CsMgH3 in Pnma; r²SCAN; V/N: 23.0 Å³ per atom
monoclinic TlHg2Cl5 (20-1) surface in No. 11; r²SCAN+rVV10 (remark: perhaps lowered by a distortion); surface formation energy: 0.25 J m-2
rhombohedral zirconium thallium carbide (Zr2TlC) in No. 166; r²SCAN; magnetization M: 0.00 μ_B/atom
tetragonal Nb2MoPb5Te2 in No. 123; r²SCAN+rVV10; magnetization M: 0.00 μ_B/atom
rhombohedral bismuth arsenide (BiAs) in No. 160; r²SCAN+D4; shear modulus: 25 GPa; E: 64 GPa
orthorhombic TaVPt4 in No. 47; r²SCAN; magnetization M: 0.00 μ_B/atom
hexagonal TiAlB4 in No. 191; r²SCAN; V/N: 8.5 Å³ per atom
monoclinic Cs2TeSeS (001) surface in No. 9; r²SCAN+rVV10; surface formation energy: 0.27 J m-2
trigonal tellurium(IV) oxide (TeO2) in No. 164; HSE06; calculated bandgap energy: 0.32 eV; vs observed: TeO2 (amorphous): optical gap = 3.37 eV
orthorhombic InAsTe (001) surface in No. 62; r²SCAN+rVV10; surface formation energy: 0.18 J m-2
trigonal MoBS3 in No. 164; DD-r²SCANH with spin-orbit coupling; DD-r2SCANH minimum direct gap minus fundamental gap: 0.72 eV
triclinic Pb3CrO6 in No. 2; HSE06; V/N: 17.6 Å³ per atom